Calculated properties

Q: What does r²SCAN give for Ag3Au2Pt2 (space group C2/m, #12)?
A: The mean Bader basin volume V_Bader of Pt is 17.9 Å³, the mean Bader basin volume V_Bader of Ag is 15.0 Å³ and the mean Bader basin volume V_Bader of Au is 17.9 Å³.

Task: estimate the r2SCAN+rVV10 result for Cl6Cs2Re (space group Fm-3m, #225).
Answer: mean Bader basin volume V_Bader of Cs 35.0 Å³, mean Bader basin volume V_Bader of Re 13.3 Å³ and mean Bader basin volume V_Bader of Cl 29.7 Å³

Task: estimate the r2SCAN+rVV10 result for CdSe2Zn (space group Pmn2_1, #31).
Answer: mean Bader basin volume V_Bader of Cd 21.3 Å³, mean Bader basin volume V_Bader of Zn 14.9 Å³ and mean Bader basin volume V_Bader of Se 32.3 Å³

Task: estimate the r2SCAN+rVV10 result for delafossite Se2TlYb.
Answer: mean Bader basin volume V_Bader of Tl 29.3 Å³, mean Bader basin volume V_Bader of Yb 15.5 Å³ and mean Bader basin volume V_Bader of Se 32.8 Å³

Q: What does r2SCAN+rVV10 give for AsCuS (space group R-3m, #166)?
A: The mean Bader basin volume V_Bader of Cu is 11.9 Å³, the mean Bader basin volume V_Bader of As is 22.6 Å³ and the mean Bader basin volume V_Bader of S is 21.4 Å³.

Q: What does r2SCAN+rVV10 give for Cs2HgI2F2 (space group I4/mmm)?
A: The mean Bader basin volume V_Bader of Cs is 33.9 Å³, the mean Bader basin volume V_Bader of Hg is 20.9 Å³, the mean Bader basin volume V_Bader of I is 50.2 Å³ and the mean Bader basin volume V_Bader of F is 15.6 Å³.

Task: estimate the r²SCAN result for Co4In5Pt (space group P4/mmm, #123).
Answer: mean Bader basin volume V_Bader of Co 14.1 Å³, mean Bader basin volume V_Bader of Pt 20.3 Å³ and mean Bader basin volume V_Bader of In 16.2 Å³

Q: What does r2SCAN+U give for O8Ti4V (space group P1, #1)?
A: The mean Bader basin volume V_Bader of Ti is 7.8 Å³, the mean Bader basin volume V_Bader of V is 8.7 Å³ and the mean Bader basin volume V_Bader of O is 13.7 Å³.

Task: estimate the r²SCAN result for Mn2Pd5V (space group Pbam, #55).
Answer: mean Bader basin volume V_Bader of V 10.8 Å³, mean Bader basin volume V_Bader of Mn 11.2 Å³ and mean Bader basin volume V_Bader of Pd 17.0 Å³

Task: estimate the r²SCAN result for YScPdZn (space group P4mm).
Answer: mean Bader basin volume V_Bader of Y 16.6 Å³, mean Bader basin volume V_Bader of Sc 11.6 Å³, mean Bader basin volume V_Bader of Pd 27.1 Å³ and mean Bader basin volume V_Bader of Zn 24.8 Å³

Q: What does r2SCAN+U give for AcMo2O8Pa (space group I-4, #82)?
A: The mean Bader basin volume V_Bader of Ac is 19.3 Å³, the mean Bader basin volume V_Bader of Pa is 15.2 Å³, the mean Bader basin volume V_Bader of Mo is 12.0 Å³ and the mean Bader basin volume V_Bader of O is 12.8 Å³.

Task: estimate the r²SCAN result for CaCuNiZn (space group R3m, #160).
Answer: mean Bader basin volume V_Bader of Ca 15.3 Å³, mean Bader basin volume V_Bader of Ni 19.6 Å³, mean Bader basin volume V_Bader of Cu 19.2 Å³ and mean Bader basin volume V_Bader of Zn 18.6 Å³